DFT results

[LDA on r²SCAN+rVV10 geometries] Pca2_1 Hf0.5Zr0.5O2 (010) slab in vacuum (6 cation layers), polar axis c, Hf and Zr in alternate planes, 2×1 cell, bare, doped with 2 La for Hf and 1 O vacancy per 53 Å² cell, dopants in the outermost cation layer (remark: the same calculation in r2SCAN+rVV10 missed its lab check; includes a lasting rearrangement of the host; the doped film is only metastable with the dopants in the middle): energy of segregation from the slab's innermost layers (negative when energetically favourable) = -0.551 eV per La